Simulation summary

Within r²SCAN, Ge1 La2 Mg1 O6 (R3̄) ((0001) biaxial strain, ε = -3%) is found to have a volume of 11.2 Å3/atom. CuC₂N₃ (copper(I) dicyanamide) (Cmcm) (+3.6% shear deformation between [001] and [100]) was studied in PBEsol+D3, where its E_strained − E_unstrained equals 0.026 meV atom⁻¹ and its shear stress σs equals 0.007 GPa. Within r²SCAN, Ge5 Sn1 (Cm) (at p = 1.5 GPa) is found to have a largest Ge–ligand distance in the first coordination shell of 2.611 Å. Within BEEF-vdW, L11 PtCo is found to have a N(E) within ~0.2 eV of EF of 1.110 states/eV per atom, a mean Fermi speed of 3.745 10⁵ m/s, a spin polarization ratio near the Fermi energy of -67.52 % and a maximum atom-resolved spin moment of 1.913 Bohr magnetons. Experimentally, PtCo (CuAuI type, P4/mmm) has an ordered moment of 1.6 μB (for Co, atomically ordered). KCN (potassium cyanide) (R3m) (at p = 20 GPa) was studied in PBEsol (remark: doubtful), where its orientationally averaged effective hole mass (harmonic average) equals 2.527 m_e. Within HSE06, Na2 S1 Se3 Ta2 (P3m1) ((0001) biaxial strain, ε = -2%) is found to have a volume of 18.8 Å3/atom. wurtzite indium(III) phosphide (P6₃mc) (+0.75% shear deformation between [0001] and [11̄00]) was studied in HSE06, where its mean distance to the closest neighbouring atom equals 2.551 Å, its min. P–1NN distance equals 2.550 Å and its largest P–ligand distance in the first coordination shell equals 2.560 Å. Cd1 O3 Zn2 (P3m1) (using the MgZn₂O₃ cell parameters) was studied in r²SCAN, where its mean distance to the closest neighbouring atom equals 1.931 Å and its average nearest-neighbor distance at the 4-coordinate Cd site equals 2.100 Å. MgGeF₆ (magnesium hexafluorogermanate) (P3̄1c) (using the MgTiF₆ cell parameters) was studied in r²SCAN (remark: doubtful: two programs disagree under PBEsol), where its theoretical Eg equals 6.69 eV. Within PBEsol, Pt4 Si1 (P4/nmm) is found to have an a-axis length of 3.932 Å, a lattice constant c of 9.783 Å, a mass per unit volume of 17.75 g/cm³ and a mean distance to the closest neighbouring atom of 2.491 Å. Within rMS-RPBEl, Al2 In1 Pt1 Sn2 Sr3 (Amm2) is found to have a N(E) within ~0.2 eV of EF of 0.404 states/eV per atom. Within r2SCAN+rVV10, Hg1 O6 Sn2 Zn3 (P4mm) is found to have a volume of 14.6 Å3/atom.